{"formula": "cubic BaFeO3", "sg": "Pm-3m", "case": "Cl substituting for O, 1 in 24", "xc": "r²SCAN", "remark": "doubtful", "substitutional energy [eV]": 0.73}
{"formula": "Sn3Pt2S10", "sg": "C2/m", "case": "As substituting for S (site 1 of 5), 1 in 30", "xc": "DFT-LDA", "remark": "doubtful: it includes the strain energy of another functional's geometry", "substitutional energy [eV]": 2.07}
{"formula": "TlGe3SbTe5", "sg": "Cm", "case": "neutral Sb-on-Te antisite (site 1 of 5), 30-atom cell, from the pure elements", "xc": "DFT-LDA", "remark": "doubtful: it includes the strain energy of another functional's geometry", "E_form [eV]": 0.85}
{"formula": "Zr2PdSi2", "sg": "P4/mbm", "case": "neutral silicon self-interstitial, 40-atom supercell, elemental reference states", "xc": "r²SCAN", "E_form [eV]": 1.27}
{"formula": "HfNiSi", "sg": "R-3m", "case": "(10-11)-oriented surface, 7.0 Å slab", "xc": "HSE12s", "remark": "doubtful: it includes the strain energy of another functional's geometry", "surface energy [J/m²]": 2.13}
{"formula": "CrPdAgAu", "sg": "Pmmm", "xc": "LDA (VWN)", "calculated band-gap energy [eV]": 0.00}
{"formula": "Cu5Sb", "sg": "C2/m", "case": "Bi substituting for Sb, 1 in 6", "xc": "r²SCAN", "density of states within about 0.4 eV of the Fermi energy [states/eV per atom]": 0.263}
{"formula": "Nb2W2S7Te", "sg": "P3m1", "case": "scandium substitutional on tungsten (site 2 of 2), substituted fraction x = 1/6", "xc": "HSE06+D3(BJ)", "remark": "doubtful: the cells may differ in a second way, such as a distortion that only some of them made, so their differences needn't come from the stated change", "density of states within about 0.4 eV of the Fermi energy [states/eV per atom]": 0.409}
{"formula": "orthorhombic PdSi", "case": "arsenic substitutional on silicon, substituted fraction x = 1/16", "xc": "HSE", "density of states within about 0.4 eV of the Fermi energy [states/eV per atom]": 0.236}
{"formula": "Mg2Au9", "sg": "C2/m", "xc": "GGA-PBEsol", "E_f [eV per atom]": -0.31}
{"formula": "MgSnFeF6", "sg": "C2", "case": "(100)-oriented surface, 7.9 Å slab", "xc": "r²SCAN", "surface energy [J/m²]": 0.43}
{"formula": "Fe2Ir", "sg": "C2/m", "case": "(001) surface, 17.5 Å film", "xc": "r²SCAN", "work function [eV]": 4.75}